Simulation summary

TmPd2Si2 (I4/mmm, no. 139) by r2SCAN meta-GGA => nearest neighbours (Si–Si) 2.29 Å, nearest neighbours (Pd–Si) 2.44 Å, nearest neighbours (Tm–Si) 3.12 Å
SbAsS3 (Pnma) by r²SCAN+rVV10 => mean Bader charge (Sb) 1.28 e, mean Bader charge (As) 0.92 e, mean Bader charge (S) -0.73 e
V6AlSn (Pm-3, no. 200) by r2SCAN meta-GGA => quadrupole coupling size (Al) 1.65 MHz, highest NQR line (Al) 0.494 MHz, field gradient Vzz (Sn) 1.12 ×10²¹ V/m², field gradient's asymmetry (Sn) 0.00
Ca2CoO4 (Immm) by r²SCAN+U => resistivity times mean free path along worst axis 268 ×10⁻¹⁶ Ω m²
NdPd2Si2 (I4/mmm, no. 139) by r2SCAN meta-GGA => electrons per atom (filled shells, Nd 5d) 2.2, band centre from the Fermi level (filled shells, Nd 5d) -2.52 eV, electrons per atom (filled shells, Pd 4d) 9.3, band centre from the Fermi level (filled shells, Pd 4d) -3.77 eV, electrons per atom (filled shells, Si 3p) 2.9, band centre from the Fermi level (filled shells, Si 3p) -3.40 eV
LaY3 (R-3m, no. 166) by r2SCAN meta-GGA => calculated band gap 0.00 eV
Co2Ir (Cmcm, no. 63) by r2SCAN meta-GGA => shear modulus 98.7 GPa, Young's modulus 261 GPa, Poisson ratio 0.32, density 14.1 g/cm³, hydrostatic bulk modulus 242 GPa, universal anisotropy index 0.38
Zn2Mn(AsO4)2 (P-1) by r²SCAN+U => elastic constant (C45) -9.9 GPa, elastic constant (C46) 4.3 GPa, elastic constant (C56) 1.3 GPa